First-principles data

- ZnMoN2 [P6_3/mmc, No. 194], carriers: electrons: HSE minimum direct CB1–CB2 splitting near the CBM (HSE06, up to 5 eV) 1.04 eV
- Zn2PN3 [Cmc2_1, No. 36]: HSE minimum direct CB1–CB2 splitting near the CBM (HSE06, up to 5 eV) 1.89 eV
- stannite-type CZTS: HSE minimum direct CB1–CB2 splitting near the CBM (HSE06, up to 5 eV) 1.65 eV
- InGeSe [R-3m, No. 166]: HSE minimum direct CB1–CB2 splitting near the CBM (HSE06, up to 5 eV) 0.81 eV
- AuGeAs [C2]: HSE minimum direct CB1–CB2 splitting near the CBM (HSE06, up to 5 eV) 0.46 eV
- α-SnS [Pnma]: HSE minimum direct CB1–CB2 splitting near the CBM (HSE06, up to 5 eV) 0.79 eV, heavier-carrier mean m* from HSE06 0.479 mₑ
- CuGeAsS [R3m]: HSE minimum direct CB1–CB2 splitting near the CBM (HSE06, up to 5 eV) 1.14 eV
- BaGa2As2O7 [R32, No. 155]: HSE minimum direct CB1–CB2 splitting near the CBM (HSE06, up to 5 eV) 0.68 eV
- FeBrCl [P6_3mc, No. 186]: HSE (remark: without spin-orbit coupling) minimum direct CB1–CB2 splitting near the CBM (HSE06, up to 5 eV) 0.00 eV, in-plane averaged m_e* (HSE06) 6.31 mₑ
- silicon monoselenide (SiSe) [Cmc2_1, No. 36]: HSE minimum direct CB1–CB2 splitting near the CBM (HSE06, up to 5 eV) 1.14 eV
- SrGa2Te4 [Cccm, No. 66]: HSE minimum direct CB1–CB2 splitting near the CBM (HSE06, up to 5 eV) 1.35 eV
- indium arsenide (InAs) [P4_2/mnm, No. 136]: HSE minimum direct CB1–CB2 splitting near the CBM (HSE06, up to 5 eV) 1.30 eV
- wurtz-stannite Ag2CdSiS4: HSE minimum direct CB1–CB2 splitting near the CBM (HSE06, up to 5 eV) 1.16 eV
- AgIn5Te8 [P-42m]: HSE minimum direct CB1–CB2 splitting near the CBM (HSE06, up to 5 eV) 0.06 eV
- Tl2ZnSnS4 [I-42m, No. 121]: HSE minimum direct CB1–CB2 splitting near the CBM (HSE06, up to 5 eV) 2.13 eV
- RhSbS [P213]: HSE minimum direct CB1–CB2 splitting near the CBM (HSE06, up to 5 eV) 0.00 eV, HSE06 limited electron DOS mass 4.385 mₑ
- ErSiO [R-3m, No. 166]: HSE (remark: without spin-orbit coupling) minimum direct CB1–CB2 splitting near the CBM (HSE06, up to 5 eV) 0.57 eV
- BiSb3F20 [C2, No. 5]: HSE minimum direct CB1–CB2 splitting near the CBM (HSE06, up to 5 eV) 2.22 eV, HSE06 limited electron DOS mass 1.869 mₑ
- Ag2ZnSiS4 [I-4]: HSE minimum direct CB1–CB2 splitting near the CBM (HSE06, up to 5 eV) 0.79 eV
- InGeTe3 [P-31m, No. 162]: HSE minimum direct CB1–CB2 splitting near the CBM (HSE06, up to 5 eV) 0.10 eV
- BiAl2S4 [P4/nnc, No. 126]: HSE minimum direct CB1–CB2 splitting near the CBM (HSE06, up to 5 eV) 0.00 eV
- Ag2InAlSe4 [I-4, No. 82]: HSE minimum direct CB1–CB2 splitting near the CBM (HSE06, up to 5 eV) 1.86 eV
- KZnSb [P-6m2, No. 187]: HSE minimum direct CB1–CB2 splitting near the CBM (HSE06, up to 5 eV) 1.04 eV
- CdSb2F8 [C2/m, No. 12]: HSE minimum direct CB1–CB2 splitting near the CBM (HSE06, up to 5 eV) 1.04 eV